Compound	Symmetry	System	Functional	Remark	Isotropic hyperfine coupling constant a_iso for ¹¹⁵In [MHz]	¹¹⁵In dipolar hyperfine coupling T (A∥ = A_iso + 2T) [MHz]
InGaZnO4	P2/m	Cr on Ga's site, Ga and Zn ordered in rows, charge +2, spin 1/2, about Cs symmetry, nucleus: In with 6 O at 2.13 to 2.27 Å, 3.61 Å from the atom with the most spin, mean of 2 alike	HSE06	the isotropic part lacks core polarization	18.2	2.50
bixbyite In2O3	-	magnesium on the indium site (MgIn), charge +1, spin 1, on the In site with 6 O at a mean 2.19 Å, about C1 symmetry, nucleus: In with 5 O at 2.09 to 2.20 Å, 3.7 Å from the atom with the most spin	PBEsol on HSE06 geometries	a lower, rearranged state exists; the isotropic part lacks core polarization	-53.1	0.72